orthorhombic Al2In2PAs3 [Amm2], point defect Sn_As (site 1 of 2), sublattice concentration 1/12 by DD-RSH-CAM (remark: doubtful) → total spin moment per cell 0.250 μB, largest local magnetic moment (spin contribution) 0.041 μB
orthorhombic VNb2HfO8 [Cmmm], point defect P_O (next to 1 Hf and 2 Nb), sublattice concentration 1/16 by hybrid DFT (HSE06) → total spin moment per cell 5 μB, largest local magnetic moment (spin contribution) 1.948 μB
wolframite-type scandium orthotantalate, point defect Ce_Sc, sublattice concentration 1/4 by DFT (r2SCAN) → total spin moment per cell 1 μB, largest local magnetic moment (spin contribution) 0.942 μB
tetragonal mercury thioindate [I4_1/amd], point defect S_i^{×}, simulation box of 28 atoms by r²SCAN-L (remark: doubtful) → total spin moment per cell 0.101 μB, largest local magnetic moment (spin contribution) 0.032 μB